First-principles data

Q: What does DFT-r2SCAN give for Zr2Ir3Cd2 (R-3m) (-2.4% uniaxial strain along [1-100]) (remark: without LO-TO splitting)?
A: The highest phonon wavenumber at q = 0 (without LO–TO splitting) is 210 cm⁻¹.